First-principles data

[r2SCAN+U] F₆MnSn (R-3): density = 4.13 g/cm³, energy above competing phases = -93 meV/atom; vs experimental value: density = 3.99 g/cm³ (LiSbF6 type, from X-ray cell)
[r2SCAN+rVV10] ScAsTe (Pnma), (101) surface: ionization energy = 4.44 eV
[r2SCAN+rVV10] (311) NaCl-type silicon monotelluride surface: surface energy = 0.45 J/m2
[r2SCAN+rVV10] half-Heusler PdSbSc: density = 7.19 g/cm³, energy above competing phases = -187 meV/atom, cohesive energy = 4.96 eV/atom
[DFT (r2SCAN)] Al₂GeO₅ (Pnnm): density = 3.79 g/cm³, energy above competing phases = 22 meV/atom, cohesive energy = 5.90 eV/atom
[a photovoltaic cell's simulation (drift-diffusion, with HSE06's gap and AMSET on r2SCAN's bands)] chalcopyrite MgSiAs2 (I-42d): cell efficiency under the lamp = 3.69 %, fill factor under the lamp = 72 %, short-circuit current per watt under the lamp = 73 mA/W, open-circuit voltage under the lamp = 0.71 V
[DFT (r2SCAN)] (100) NaCl-type calcium telluride surface: ionization energy = 4.87 eV
[DFT (r2SCAN)] (021) Cu₂Se₃Si surface (Cc) (remark: may be polar): surface energy = 0.42 J/m2